Calculated properties

1. the reaction CH2CCH* → CHCCH* + H* on Mo(110): RPBE//rev-vdW-DF2 (remark: not checked against measurements) reaction energy E_rxn, non-interacting separate adsorbates -0.17 eV
2. clean (0001) surface of ruthenium, reaction Ru(EtCp)2 → C14H17Ru* + H* (by C-H scission; Ru(EtCp)2 = bis(ethylcyclopentadienyl)ruthenium) at a full inhibitor layer of iodoethane (bound by EtI → C2H4* + I* + ½ H2; 2.5 per nm²), 1.57 nm² cell, gas at 10 Pa: transition-state theory on rev-vdW-DF2//r2SCAN+rVV10 (remark: not checked against measurements; assumes that the H is carried off; the inhibitors move aside, over an unknown barrier; with estimated vibrations) log10 of the site-normalized net reaction rate in s⁻¹ at 150 °C, with competing channels neglected -5.1, log10 of the site-normalized net reaction rate in s⁻¹ at 250 °C, with competing channels neglected -4.5, log10 of the site-normalized net reaction rate in s⁻¹ at 350 °C, with competing channels neglected -4.0
3. H-terminated Si(111), reaction Ge2H6(g) + H* → GeH3* + GeH4(g) (exchange with a surface group; the molecule's Ge atom gives one of its own H atoms to the leaving group, and takes the surface's) at a surface Si atom, 1.15 nm² cell: rev-vdW-DF2//r2SCAN+rVV10 (remark: not checked against measurements) energy of adsorption before reaction, with negative values for bound states -0.23 eV, reaction energy ΔE, separated reactants → separated products -0.18 eV, energy of the adsorbed products relative to the separated reactants, before desorption -0.35 eV, ΔE_des of the gaseous product 0.17 eV
4. Ge(100)-(2×1) surface made up of H–Ge–Ge–OH dimers with all OH groups on one side of the row, band of the antisymmetric C-H stretch of CH3 bonded to N (the higher in wavenumber of 2 such; 3 modes per cell) at the reacting site after the step O-H* + Hf(NMe2)4 → O-Hf(NMe2)3* + HNMe2, 1.3 nm² cell: DFT (PBEsol) (remark: the product may have lower forms) average interatomic distance in the bonds that stretch 1.104 angstrom
5. amorphous ternary oxide containing indium and gallium in a mole ratio of 3 to 1, O atom (bonded to 2 In and 1 Ga; 1.57 Å from the defect) at an O vacancy (charge +2; the missing O was bonded to 1 In and 2 Ga; nearest metals Ga at 2.1 Å, In at 2.3 Å, Ga at 2.8 Å, In at 3.4 Å and Ga at 3.4 Å): r2SCAN meta-GGA (remark: not checked against measurements; a learned potential made the glass; includes a lasting rearrangement of the glass; without the cell's charged background, about 0.2 eV higher per unit of positive charge; with the core hole its sign may differ) initial-state O 1s core-level binding energy shift relative to the O average in the defect-free film 0.61 eV, initial-state O 1s core-level binding energy shift relative to the same atom in the defect-free structure 0.85 eV
6. CoOCl + Cl channel of gas-phase CoOCl2 dissociation: r2SCAN-D4//ωB97X-D3(BJ) (remark: not checked against measurements; the double hybrid and the other functionals disagree) bond strength (BDE, 0 K) 2.43 eV
7. monoclinic ZrO2(-111), hydroxylated (4.5 bridging OH per nm²), reaction O-H* + MoCl5 → O-MoCl4* + HCl at a full inhibitor layer of bis(dimethylamino)dimethylsilane (bound by SiMe2(NMe2)2 + H* → SiC4H12N* + C2H7N; 2.3 per nm²), less one molecule per cell,, 1.33 nm² cell: HSE06-D3(BJ)//r2SCAN+rVV10 (remark: not checked against measurements) ETS relative to the separated reactants -2.17 eV, Ea from the adsorbed state 1.93 eV, change in transition-state energy due to the inhibitor (inhibited − uninhibited, most favorable site on each) 0.28 eV, reaction energy before product desorption, relative to the separated reactants -3.55 eV, overall reaction energy, separated reactants to separated products -3.18 eV
8. low-density amorphous structure of InGaZnO4 at 5.24 grams per cubic centimetre, O atom (neighbours In at 2.05 Å (which has 3 O), In at 2.05 Å (5 O), In at 2.14 Å (5 O); 2.2 Å from the defect) at an O vacancy (charge +1; the missing O was bonded to 3 In and 1 Zn; nearest metals In at 1.6 Å, In at 2.0 Å, In at 2.8 Å, Zn at 2.8 Å and Zn at 3.3 Å): HSE06 on r2SCAN geometries (remark: not checked against measurements; a learned potential made the glass; this form is never the stable one in HSE06) isotropic ¹⁷O hyperfine constant a_iso -28.7 MHz, principal value of A(¹⁷O) with the smallest magnitude -17.1 MHz, ¹⁷O hyperfine coupling Ayy (intermediate-magnitude principal value) -17.2 MHz, ¹⁷O hyperfine principal value (largest in magnitude) -51.9 MHz
9. amorphous HfO2 with 6.7 OH per nm², tetrakis(tert-butoxo)hafnium adsorbed on a full inhibitor layer of trimethoxy(propyl)silane (bound by Si(nPr)(OMe)3 + H* → SiC5H13O2* + CH4O; 2.5 per nm²), 1.19 nm² cell, gas at 10 Pa: transition-state theory on HSE06-D3(BJ)//r2SCAN+rVV10 (remark: not checked against measurements; crowded by its periodic images; one patch of a glass that a learned potential made; with estimated vibrations) common logarithm of the fraction of sites occupied by the intact molecule at equilibrium at 250 °C, disregarding reactions -8.8
10. 4H-SiC:In (P63mc, [In] = 1.3×10²¹ cm⁻³, 2.78% of Si sites), periodic array of neutral dopants, site beside 4 C (hexagonal), at the undoped r2SCAN lattice, site symmetry 3m, no spin-orbit coupling: r2SCAN meta-GGA (remark: not checked against measurements; another form is close in energy, and other methods may prefer it; its carriers are neither clearly free nor bound) doping-induced conduction band edge shift (aligned at the host cores) 0.086 eV, band-unfolding weight of the CBM state 97 %, In contribution to the conduction band minimum 1.5 %, conduction band edge spin splitting (minority minus majority) 0.011 eV
11. (0001)-oriented α-Al2O3 with a hydroxylated surface (15.3 bridging OH sites/nm²), band of the bend of CH bonded to two C (mixed with the C-C stretch of CH bonded to two C; bend of CH bonded to two C and Hf; the 3rd highest in wavenumber of 7 such; one mode per cell) at the reacting site after the step O-H* + Hf(MeCp)2Me(OMe) → O-Hf(MeCp)2(OMe)* + CH4, 1.4 nm² cell: r2SCAN+rVV10 (remark: not checked against measurements; the product may have lower forms) IIR per cell (E ⊥ surface) 1.3 km/mol
12. methylated amorphous SiO2 with 2.8 × 10¹⁴ Si-CH3/cm² and 1.4 × 10¹⁴ OH/cm² (SiOCH model), imidazole adsorbed, 1.45 nm² cell: rev-vdW-DF2//r2SCAN+rVV10 (remark: not checked against measurements; one patch of a glass that a learned potential made; the slab may have a lower form) energy of molecular adsorption, with negative values meaning bound -1.04 eV
13. interstitial Y in amorphous Ta4N5, relaxed from the largest voids, mean over sites: RPBE on r2SCAN geometries (remark: not checked against measurements; a learned potential made the glass; the glass settled further at some sites) heat of solution relative to bulk Y -1.54 eV
14. Zn and Zr co-doped wurtzite GaN (16.7% and 16.7% of cation sites, respectively), stress-free, one quasi-random Ga32Zn8Zr8N48 cell: r2SCAN meta-GGA (remark: not checked against measurements) ε11^S (static, ⊥ c) 11.37, static dielectric tensor component ε33 at fixed strain 14.95
15. an extra Co atom in amorphous GeSe2, charge -1, Fermi level at mid-gap, mean over cells' lowest sites: HSE06 on r2SCAN geometries (remark: not checked against measurements; a learned potential made the glass; an electronic state is unsure; the guest binds to a flaw of the glass in some cells; charge or spin leaves the guest in some cells; this method may prefer other sites) solution energy referenced to the isolated Co atom -3.50 eV
16. zinc-blende GaAs (F-43m), Mo on Ga's site: HSE06 hybrid DFT E_ZPL (hole capture, initial charge 0) 0.86 eV, dFC (hole capture, initial charge state 0) 0.25 eV, mean phonon energy ħω for hole capture at q = 0 22 meV, Huang–Rhys factor (lower bound) for hole capture in the 0 charge state 11.5, classical activation energy for non-radiative capture of a hole by the defect with charge 0 0.37 eV, PL peak position for radiative hole capture by the 0 charge state 0.61 eV
17. the reaction Hf(N(CH3)2)* → Hf* + N(CH3)2* on Hf/N-terminated HfN(100): rev-vdW-DF2 (remark: the program warned about an electronic state) length of the breaking Hf-N bond in the transition state 3.25 angstrom, transition-state imaginary-mode wavenumber with immobile slab atoms, sign dropped 98 cm⁻¹, net atomic Bader charges summed over the adsorbate in the transition state -0.37 e, zero-point energy correction to the forward activation energy -0.04 eV
18. gas-phase reaction WCl6 → WCl5 + Cl: r2SCAN-D4//PBE0-D3(BJ) (remark: spin-orbit coupling is treated only roughly) 298 K enthalpy of reaction 240.9 kJ mol⁻¹
19. the reaction O3* → O2* + O* on Cu(111): harmonic transition-state theory on RPBE//rev-vdW-DF2 (remark: it probably has a faster way to split) base-10 logarithm of the forward reaction rate constant in s⁻¹ at 200 °C 12.6, base-10 logarithm of the forward reaction rate constant in s⁻¹ at 300 °C 12.7, base-10 logarithm of the forward reaction rate constant in s⁻¹ at 400 °C 12.7, common logarithm of the rate constant of the back reaction in s⁻¹ per site, at 300 °C and unit coverages 0.7, log10 γ at 300 °C, γ = reaction probability per gas-surface collision 0.0
20. interstitial H in amorphous In-Ga-Zn-O with an In:Ga:Zn atomic ratio of 3:1:2, 168-atom sample no. 3: r2SCAN + transition-state theory (remark: a learned potential made the glass; the activation energy is too high, to judge by measurements; corrected for the glass's own relaxation) log D (base 10, D in cm²/s) for the +1 charge state at 100 °C -18.8, log D (base 10, D in cm²/s) for the +1 charge state at 200 °C -15.4, log D (base 10, D in cm²/s) for the +1 charge state at 300 °C -13.1, log D (base 10, D in cm²/s) for the +1 charge state at 400 °C -11.6
21. an isolated pair of neutral Be and Pd atoms, lowest electronic state found: scalar-relativistic r2SCAN energy gap between the two lowest electronic configurations found at 0.7 Å 0.53 eV, energy gap between the two lowest electronic configurations found at 0.8 Å 0.51 eV, energy gap between the two lowest electronic configurations found at 0.9 Å 0.79 eV
22. Br + I system (two neutral atoms in free space), lowest electronic state found, relative to the separate atoms: scalar-relativistic PBE0 (remark: not checked against measurements) two-body interaction energy at 0.7 Å separation 926.7 eV, two-body interaction energy at 0.8 Å separation 563.6 eV, two-body interaction energy at 0.9 Å separation 351.6 eV, two-body interaction energy at 1 Å separation 227.9 eV, two-body interaction energy at 1.1 Å separation 152.2 eV, two-body interaction energy at 1.2 Å separation 103.1 eV
23. Na + Xe system (two neutral atoms in free space), lowest electronic state found, classical scattering by the repulsive part of the potential, by centre-of-mass energy: scalar-relativistic PBE0 (remark: not checked against measurements; the basis may hold a barely bound electron too tightly) cross section for momentum transfer at an energy of 3000 eV 0.525 Å²
24. bare TiN(100) versus amorphous Si3N4 with 4.3 NH2 and 4.3 NH per nm², initial uptake of (1-ethyl-1,4-cyclohexadiene)(ethylbenzene)ruthenium after the inhibitor ethanol (100 Pa; a full layer wherever it stays), precursor at 10 Pa: transition-state theory on r2SCAN+rVV10 (no better than guessing on published processes) (remark: this method missed its lab check on sticking probabilities; first steps on ideal surfaces, not a film's selectivity; one patch of a glass that a learned potential made; the slab has a lower form; this approach missed its lab check on selectivity; uptake on Si3N4 is rough; uptake on TiN(100) may be too low) log10(rate on TiN(100) / rate on Si3N4) at 250 °C -41.8, log10(rate on TiN(100) / rate on Si3N4) at 350 °C -35.5
25. dissociative electron attachment to gas-phase Se(SiH3)Cl forming SiH3⁻ and SeCl: CCSD(T)//ωB97X-D3(BJ) (remark: not checked against measurements) minimum energy thermochemically required for the reaction at 0 K 1.61 eV
26. antiperovskite Ni3InN, r2SCAN structure: DFT (PBEsol) product of bulk resistivity and electron mean free path, ρ₀λ, for constant mean free path 19.9 ×10⁻¹⁶ Ω m²
27. otherwise H-covered 4H-SiC(0001), reaction C2H2(g) → C2H2* (addition to dangling bonds; one C atom bonds to the bare site) at a bare Si atom, a neighbouring Si bears H, 0.98 nm² cell: r2SCAN+rVV10 ZPE contribution to the surface reaction barrier Ea, referenced to the adsorbed reactant -0.01 eV, ZPE correction to the transition state energy, referenced to the separated reactants 0.00 eV, zero-point correction to E_ads before reaction 0.02 eV, difference in zero-point energy between the product and the separated reactants (product minus reactants) 0.06 eV
28. product complex for the gas-phase protonolysis reaction GaF3 + HI → GaF2I + HF, singlet: ωB97X-D3(BJ) relative entropy at 298 K and 1 bar (vs. separated reactants) -114.2 J/(mol K), sum of Hirshfeld charges on the atoms of the first reactant -0.15 e
29. gas-phase insertion reaction of SiF2 with TiI4 giving Ti(SiF2I)I3: ωB97X-D3(BJ) bond length r(Ti–I) (reactant 1, reacting bond) 2.49 angstrom, BO_Mayer(Ti–I) of the reacting bond in reactant 1 1.33, first reactant's Hirshfeld charge on titanium 0.17 e
30. gallium (Ga) (Cmcm): r2SCAN meta-GGA (remark: not checked against measurements; the lattice has imaginary phonons at 295 K in one or more functionals) specific Sharvin conductance, (001) plane 1.22 ×10¹⁵ S/m², specific Sharvin conductance, (100) plane 0.898 ×10¹⁵ S/m², specific Sharvin conductance, (010) plane 0.971 ×10¹⁵ S/m², specific Sharvin conductance, (110) plane 0.915 ×10¹⁵ S/m², specific Sharvin conductance, (101) plane 1.09 ×10¹⁵ S/m², specific Sharvin conductance, (011) plane 1.15 ×10¹⁵ S/m²
31. O + Ar system (two neutral atoms in free space), lowest electronic state found, relative to the separate atoms: scalar-relativistic MP2 (remark: not checked against measurements) two-body interaction energy at 0.8 Å separation 73.75 eV, two-body interaction energy at 0.9 Å separation 41.40 eV, two-body interaction energy at 1 Å separation 23.36 eV, two-body interaction energy at 1.1 Å separation 13.30 eV, two-body interaction energy at 1.2 Å separation 7.721 eV, two-body interaction energy at 1.3 Å separation 4.676 eV
32. CoSi2(110) slab with one Ni atom substituted at the Co site 1.9 Å below its Co/Si-terminated surface: r2SCAN+rVV10 on rescaled rev-vdW-DF2 geometries (remark: the same calculation in rev-vdW-DF2 missed its lab check on pure metals) substitution energy (Ni taken from ferromagnetic solid Ni, Co returned to ferromagnetic solid Co) -0.21 eV, solute segregation energy (zero at the corresponding site 3.8 Å deep, negative where this site is more stable) -0.05 eV